Within r2SCAN, melt-quenched amorphous 83SiO2–17Al2O3 (mol%) (remark: a learned potential made the glass) is found to have a zero-frequency dielectric constant of 4.61.

Within r2SCAN, melt-quenched amorphous 62SnO2–22SiO2–16MgO (mol%) (remark: a learned potential made the glass) is found to have a zero-frequency dielectric constant of 12.9.